cubic Na2LiRhH6 (Fm-3m, No. 225) | MACE-MPA-0 (machine-learned potential) | longitudinal wave speed cL in a polycrystal: 5.461 km s⁻¹ | polycrystalline transverse sound velocity: 3.239 km s⁻¹ | θD from the mean sound velocity: 501.2 K